When TiAg4 (space group I4/m) is calculated with EAM (force field), the volume is 17.3 Å³ per atom. When substitutional W on the Bi site in La2BiSbTe2 (space group P-4m2) (1-in-4 replacement) is calculated with r2SCAN+rVV10 (remark: doubtful), the substitution energy E_sub is 4.57 eV. We ran HSE06 on substitutional S on the O site (site 1 of 3) in titanite-type CaGe2O5 (space group C2/c) (1-in-20 replacement) and found that its a is 6.594 Å, its b lattice parameter is 8.894 Å, its unit-cell parameter c is 7.181 Å, its average distance from the impurity site to the 2 nearest atoms is 2.221 Å and its volume change per atom is 4.522 %. We ran rVV10 on a sheet of PbAt2 (space group R-3m) (2 layers) and found that its calculated direct band gap is 1.778 eV. When RuRh2Ga3 (space group P-3m1) is calculated with HSE06, the enthalpy of formation is -0.83 eV per atom. When a neutral Sr antisite on the Tl site (site 2 of 2) in SrTl2SnCl6 (space group R3) (30-atom supercell) is calculated with r²SCAN, the calculated largest spacing between adjacent energy levels near the Fermi level is 1.832 eV and the calculated energy gap between occupied and unoccupied states is 1.321 eV. When a (010)-oriented surface of TiWNi2Si2 (space group P2_1/m) (t_film = 5.4 Å) is calculated with r²SCAN, the electronic density of states near the Fermi level (within about 0.2 eV) is 0.661 states/eV per atom. When a (110)-oriented surface of AgInBi (space group F-43m) (t_film = 9.6 Å) is calculated with HSE06, the calculated Eg is 0.00 eV. When a (110)-oriented surface of ScHfIr2 (space group P4/mmm) (t_film = 6.6 Å) is calculated with HSE06, the WF is 4.35 eV. When a (100)-oriented surface of CrIr (space group Cmmm) (t_film = 5.7 Å) is calculated with PBEsol, the surface energy σ is 3.26 J/m2. We ran r²SCAN on substitutional S on the P site (site 1 of 3) in Ta5NbAs3P3 (space group P3m1) (1-in-9 replacement) and found that its substitution energy E_sub is -0.13 eV. We ran OFR2 on a neutral vacancy on the Ta sublattice (next to 8 Ta) in Ta3Mo (space group Fm-3m) (32-atom cell, Ta-rich growth conditions) and found that its formation energy is 2.51 eV. When a (11-20)-oriented surface of CsKCd2Sb2 (space group P-3m1) (t_film = 4.8 Å) is calculated with TASK, the ionization potential is 2.69 eV. We ran HSE06 on SnGe2SiTe8 (space group P-4) and found that its calculated Eg is 0.69 eV. When the (10-11) surface of Pt2NiIn4 (space group R-3m) (10.9 Å film) is calculated with PBEsol, the surface energy σ is 0.87 J/m2. We ran r²SCAN on a (110)-oriented surface of Fr2TlAlF6 (space group Fm-3m) (t_film = 6.4 Å) and found that its calculated direct band gap is 5.571 eV.